InGaZnO4 (IGZO) [P2/m], Li replacing Zn paired with Al replacing Zn, ordered cation arrangement, net magnetization 1 μB (q = +1), 0 μB (q = 0) by HSE06 (remark: from an extrapolated curve; such values missed their lab check) -> relaxation energy (charge +1, from the geometry of charge 0) 1.22 eV, Huang Rhys factor (charge +1, from the geometry of charge 0) 45
gaseous Ir(CH3S)F5 by r2SCAN-D4//ωB97X-D3(BJ) (remark: spin-contaminated; a ground state's spin is unsure; strong spin-orbit coupling is left out) -> energy of the quartet relative to the doublet -22.7 kJ/mol
TaN (tantalum nitride) [P-6m2], I interstitial, kick-out geometry (lowest energy), I in the N site with the ejected N nearby, neighbours of I: 4 N, 6 Ta, host N moved off lattice positions, I source HI, by-product H2 by r²SCAN (remark: not checked against measurements; the small cell strains the interstitial, raising its energy) -> solution energy (without zero-point energy) 16.16 eV, solution energy (with zero-point energy) 16.20 eV
gaseous ZnH(OSiMe3), name: hydrido(trimethylsiloxo)zinc by G0W0@ωB97X-D3(BJ)//ωB97X-D3(BJ) (remark: not checked against measurements) -> binding energy of occupied level 14 (counted from the highest, with levels of like energy grouped) 22.7 eV, binding energy of occupied level 15 (counted from the highest, with levels of like energy grouped) 28.9 eV
MgO [Fm-3m], N on O's site, net spin 1 μB at charge +2 and 2 μB at charge +1 by HISS (remark: one charge is never the lowest (negative U); a lower electronic state was found; such values missed their lab check) -> vertical emission energy if radiative (electron capture at charge +2) 1.00 eV, vertical photoionization energy (hole release from charge +2) 6.81 eV
BN (boron nitride) [F-43m], K interstitial by r²SCAN (remark: this charge state isn't settled) -> Bader charge of the K atom (defect charge -1) 0.49 e
wurtzite GaN with Mg on 8.33% of the cation sites and Hf on 8.33% of the cation sites, (0001) film at 0% biaxial strain, one quasi-random Ga40Mg4Hf4N48 cell, lowest unconstrained path found for polarization reversal in 48 formula units by r2SCAN+rVV10 -> volume per cation site (at the transition state) 23.85 Å³, c/a ratio (at the transition state) 1.636, computed band gap (at the transition state) 2.10 eV
a-GeS2, one CO2 molecule by transition-state theory on r2SCAN on r2SCAN+rVV10 geometries (remark: not checked against measurements; a learned potential made the glass; uncertain by an order of magnitude or more; a real film may be far more permeable; in some cells the barrier is only a lower bound for its path) -> log10 of the permeability in mol/(m s Pa) (dilute gas, 200 °C, median over 5 cells) -22.3, log10 of the permeability in mol/(m s Pa) (dilute gas, 400 °C, median over 5 cells) -20.2
acetic acid adsorbed on AlN(10-10), with one NH2 on each top Al and one H on each top N, coverage 1.08 per nm², intact by r2SCAN+rVV10 (remark: not checked against measurements; at best metastable, as a reacted form is lower in r2SCAN+rVV10) -> adsorption energy (negative if bound) -0.69 eV
pristine Al(111), C atom (in C5H7O2; bonded to H and 2 C) of the adsorbed product of the step Cu(acac)2 → Cu(acac)* + acac*, coverage 0.91 × 10¹⁴ cm⁻² by r2SCAN ΔSCF on r2SCAN+rVV10 geometries (remark: its lab check passed, but had no case like this; the product may have lower forms) -> core-level C 1s binding energy (from the Fermi level, calibrated to one measured line) 284.38 eV
amorphous In-Zn oxide (In:Zn = 1:2), O atom (bonded to 1 In and 3 Zn; 3.64 Å from the defect) at an O vacancy holding one H (charge +1; as H on metal; the missing O was bonded to 1 In and 3 Zn; nearest metals Zn at 1.9 Å, Zn at 1.9 Å, In at 2.4 Å, Zn at 2.8 Å and In at 3.0 Å) by LAK on r2SCAN geometries (remark: such values missed their lab check; a learned potential made the glass; includes a lasting rearrangement of the glass) -> quadrupole coupling C_Q of ¹⁷O -1.77 MHz
amorphous phase of In-Ga-Zn-O with 1:4:1 cation stoichiometry, O atom (bonded to 1 In, 2 Ga and 1 Zn; 3.06 Å from the defect) at interstitial H (charge -1; as H on metal; nearest metals Zn at 1.7 Å, Zn at 1.7 Å, Ga at 2.6 Å, Ga at 3.1 Å and In at 3.3 Å) by r²SCAN (remark: such values missed their lab check; a learned potential made the glass; usually not the lowest form at this charge) -> quadrupole coupling C_Q of ¹⁷O 2.53 MHz, field-gradient asymmetry η 0.05